Simulation summary

Crystal; Theory; Shortest interatomic distance across the interface [Å]; Potential step due to the interface dipole [eV]
I4_1/amd Sn (110) on a P6_322 CaTa4O11 (10-12) substrate; r2SCAN+rVV10; 2.16; 0.55